Simulation summary

When the (10-10) surface of D019 Fe3Ge (space group P63/mmc) (8.8 Å film) is calculated with PBEsol+DMFT, the largest lasting moment of a d shell in the paramagnet is 2.162 μB and the largest instantaneous moment of a d shell is 2.518 μB.
When a neutral vacancy on the Mn sublattice in MnCu$_2$SbS$_4$ (space group I-42m, no. 121) (32-atom supercell) is calculated with PBEsol+DMFT, the largest lasting moment of a d shell in the paramagnet is 4.457 μB and the largest instantaneous moment of a d shell is 4.506 μB.
When infinite-layer NiLaO$_2$ is calculated with PBEsol+DMFT, the largest lasting moment of a d shell in the paramagnet is 0.754 μB and the largest instantaneous moment of a d shell is 1.082 μB.
We ran PBEsol+DMFT on the (010) face of Pd$_3$Co$_3$Fe (space group Imm2, no. 44) (film thickness 3.5 Å) and found that its largest lasting moment of a d shell in the paramagnet is 2.852 μB and its largest instantaneous moment of a d shell is 2.977 μB.
We ran PBEsol+DMFT on D03 AlFe$_3$ and found that its largest lasting moment of a d shell in the paramagnet is 2.211 μB and its largest instantaneous moment of a d shell is 2.539 μB.
We ran PBEsol+DMFT on the (10-10) face of CrHf$_2$B$_6$ (space group P6/mmm, no. 191) (film thickness 13.8 Å) and found that its largest lasting moment of a d shell in the paramagnet is 1.271 μB, its largest instantaneous moment of a d shell is 2.272 μB and its mass enhancement of the quasiparticles is 2.568.
We ran PBEsol+DMFT on Pd incorporated on the Ca sublattice in brownmillerite Al$_2$Ca$_2$O$_5$ (on 1 of 8 sublattice sites) and found that its largest lasting moment of a d shell in the paramagnet is 1.690 μB and its largest instantaneous moment of a d shell is 1.765 μB.
When Co$_7$Fe$_5$ (space group P3m1, no. 156) is calculated with PBEsol+DMFT (remark: doubtful: the result may owe much to the strain of another method's geometry), the largest lasting moment of a d shell in the paramagnet is 1.224 μB.
We ran PBEsol+DMFT on Ni$_4$Co$_2$Fe (space group R3m, no. 160) and found that its largest lasting moment of a d shell in the paramagnet is 1.792 μB and its largest instantaneous moment of a d shell is 2.370 μB.
When In incorporated on the Au sublattice (site 2 of 5) in Au$_9$Ti (space group C2/m, no. 12) (on 1 of 27 sublattice sites) is calculated with PBEsol+DMFT, the largest lasting moment of a d shell in the paramagnet is 0.276 μB and the largest instantaneous moment of a d shell is 1.677 μB.
When Zn incorporated on the Ga sublattice (site 2 of 2) in Ga$_3$Fe$_4$V (space group I4/mmm, no. 139) (on 1 of 15 sublattice sites) is calculated with PBEsol+DMFT, the largest lasting moment of a d shell in the paramagnet is 0.518 μB and the largest instantaneous moment of a d shell is 1.778 μB.
We ran PBEsol+DMFT on Cr incorporated on the Zn sublattice in LN-type TiZnO$_3$ (on 1 of 8 sublattice sites) and found that its largest lasting moment of a d shell in the paramagnet is 2.873 μB and its largest instantaneous moment of a d shell is 3.021 μB.
We ran PBEsol+DMFT on Ga incorporated on the Si sublattice in Ni$_2$ZrSi$_2$ (space group I4/mmm, no. 139) (x_Ga = 25%) and found that its largest lasting moment of a d shell in the paramagnet is 0.088 μB and its largest instantaneous moment of a d shell is 0.978 μB.
We ran PBEsol+DMFT on Fe3PtNi3 (space group I4mm) and found that its largest lasting moment of a d shell in the paramagnet is 2.361 μB and its largest instantaneous moment of a d shell is 2.674 μB.
When Mn substituting for Cd in CdSiP2 (space group I-42d) (1 in 10) is calculated with PBEsol+DMFT, the largest lasting moment of a d shell in the paramagnet is 4.702 μB and the largest instantaneous moment of a d shell is 4.736 μB.
We ran PBEsol+DMFT on VTi$_2$S$_4$Te$_2$ (space group C2/m, no. 12) and found that its largest lasting moment of a d shell in the paramagnet is 1.989 μB and its largest instantaneous moment of a d shell is 2.448 μB.
We ran PBEsol+DMFT on Al$_8$Ir$_2$V (space group Immm, no. 71) and found that its largest lasting moment of a d shell in the paramagnet is 0.128 μB, its largest instantaneous moment of a d shell is 1.803 μB and its mass enhancement of the quasiparticles is 1.092.
We ran PBEsol+DMFT on a neutral Cr vacancy (site 1 of 2) in Ag2Cr3TaS8 (space group P2/m) (28-atom cell) (remark: not the ground state) and found that its largest lasting moment of a d shell in the paramagnet is 3.061 μB and its largest instantaneous moment of a d shell is 3.300 μB.
We ran PBEsol+DMFT on the (11-20) face of Co$_2$Mn$_2$SiGe (space group P-6m2, no. 187) (film thickness 4.0 Å) and found that its largest lasting moment of a d shell in the paramagnet is 2.911 μB and its largest instantaneous moment of a d shell is 3.228 μB.
When Co$_8$FeCr$_3$ (space group Cm, no. 8) is calculated with PBEsol+DMFT, the largest lasting moment of a d shell in the paramagnet is 0.377 μB, the largest instantaneous moment of a d shell is 2.042 μB and the mass enhancement of the quasiparticles is 1.490.
When a neutral native vanadium interstitial in VTa$_2$O$_6$ (space group P-31m, no. 162) (27-atom supercell) is calculated with PBEsol+DMFT, the largest lasting moment of a d shell in the paramagnet is 2.881 μB and the largest instantaneous moment of a d shell is 2.981 μB.
We ran PBEsol+DMFT on Bi incorporated on the Sb sublattice (site 1 of 2) in CoMnSb (space group Fm-3m, no. 225) (on 1 of 8 sublattice sites) and found that its largest lasting moment of a d shell in the paramagnet is 3.764 μB and its largest instantaneous moment of a d shell is 3.868 μB.
We ran PBEsol+DMFT on a neutral vacancy on the Cr sublattice in Co$_7$Cr (space group Fm-3m, no. 225) (32-atom supercell) and found that its largest lasting moment of a d shell in the paramagnet is 1.171 μB and its largest instantaneous moment of a d shell is 2.467 μB.
When HgPd$_4$La (space group F-43m, no. 216) is calculated with PBEsol+DMFT, the largest lasting moment of a d shell in the paramagnet is 0.031 μB, the largest instantaneous moment of a d shell is 0.664 μB and the mass enhancement of the quasiparticles is 1.062.